Compound  Space group  Theory  Mean imaginary part of the interband dielectric function from 800 to 2500 nm
Nb2Ni3Ga  Fmmm  DFT (r2SCAN)  42
SrMgPdSn2  I-4m2  DFT (r2SCAN)  19
Ti9O2N4  P-3c1  DFT (r2SCAN)  33
Zr3Se2  I4/mmm  r2SCAN+rVV10  15
TaBe12  I4/mmm  DFT (r2SCAN)  23
Sr2RhAu  Amm2  DFT (r2SCAN)  28
Y2PtAl6Ge4  R-3m  DFT (r2SCAN)  16
MgAu3In  Cm  DFT (r2SCAN)  51
LaMg2SnSi  I4mm  DFT (r2SCAN)  23
CaMg3Sn2  C2/m  DFT (r2SCAN)  20
Pd5CuGe  C2/c  DFT (r2SCAN)  44
La2NiRh3Sb4  P-4m2  DFT (r2SCAN)  26
Nb2GeSiSb2  P-4m2  DFT (r2SCAN)  13
LaSnOTe2  P4/nmm  r2SCAN+rVV10  3.5
WMoB2  I-4m2  DFT (r2SCAN)  51
AcZn2AlSi  Imm2  DFT (r2SCAN)  39
La2Pt3ZnSi4  P-4m2  DFT (r2SCAN)  24
HfCu2Au2  R-3m  DFT (r2SCAN)  21
Zr4Cu2In5  P2/m  DFT (r2SCAN)  29
Ti3Pt4Zn2  C2/m  DFT (r2SCAN)  40
Mo2OsB2  Pnnm  DFT (r2SCAN)  62
ScTi2ZnN  P4/mmm  DFT (r2SCAN)  20
CaLa4N4  I4/m  DFT (r2SCAN)  5.4
La2Ni2GeP  P-6m2  DFT (r2SCAN)  29